## tetragonal Fe8Co2GaSn in I4/mmm
PBEsol results
density of states N(E) averaged over approximately EF ± 0.4 eV: 1.011 states/eV per atom
spin polarization around the Fermi energy: -7.52 %
GH: 80.85 GPa
Hill Young's modulus EH: 210.1 GPa
maximum zone-centre vibrational frequency of the computational cell: 290.8 cm⁻¹
largest single-site spin moment (m_max): 2.590 μ_B

## orthorhombic Mg3Pd3Zn2 in Immm
PBEsol results
atomic volume: 15 A^3/atom

## rhombohedral SrMgTe2 in R-3m
MACE-MPA-0 (machine-learned potential) results
ΔEf: -1.3 eV atom⁻¹

## Na2ZnHfSeS3 in Cm
PBEsol results
GH: 5.36 GPa
Hill Young's modulus EH: 15.21 GPa
polycrystalline Poisson's ratio ν (Hill average): 0.419
longitudinal sound speed in the polycrystalline material: 3.185 km/s
aggregate shear-wave velocity VS: 1.190 km/s

## Ti6InPb in Pm-3
r²SCAN+rVV10 results
ΔEf: -0.2 eV atom⁻¹

## NbW2VC4 in Cmm2
PBEsol results
atomic volume: 10 A^3/atom

## LaAu2Sn2 in I4/mmm
PBEsol results
remark: without LO-TO splitting
top zone-centre optical mode: 202 cm⁻¹

## triclinic Cu2PbGe3As6 in P1
BEEF-vdW results
density of states N(E) averaged over approximately EF ± 0.4 eV: 0.150 states/eV per atom

## Sr2Sb2O2S3 in C2/m, +2.4% biaxial strain in the (001) plane, other dimensions held
PBEsol+D3 results
strain energy per atom: 10.46 meV per atom
direction-averaged in-plane stress σip (positive for tension): 3.113 GPa

## hexagonal TaRhCo in P6_3/mmc, +3% biaxial strain in (0001), no Poisson relaxation
PBEsol results
remark: without LO-TO splitting
top zone-centre optical mode: 258 cm⁻¹

## orthorhombic BeZn3SeTe3 in Pmm2
PBEsol results
atomic volume: 25 A^3/atom

## A15 Mo3Ga
PET-OMAD-S (machine-learned potential) results
remark: without LO-TO splitting
top zone-centre optical mode: 265 cm⁻¹

## cubic MgScIrGe in F-43m
MS0 results
remark: doubtful: the gap is so narrow that the bands may be inverted
reciprocal of the direction-averaged inverse hole effective mass: 0.362 m_0

## cubic PtGeSi in F-43m
HSEsol results
atomic volume: 17 A^3/atom

## La2Ni3Ge in P-6m2, +1% biaxial strain in the (0001) plane, other dimensions held
HISS+SOC results
density of states N(E) averaged over approximately EF ± 0.2 eV: 0.399 states/eV per atom
strain energy per atom: 3.109 meV per atom
direction-averaged in-plane stress σip (positive for tension): 2.326 GPa

## tetragonal Co2AgAl3 in P4/mmm
r2SCAN results
lattice constant a: 2.808 Å
c-axis length: 9.826 Å
crystal density: 6.572 g/cm³
average nearest-neighbor distance: 2.499 Å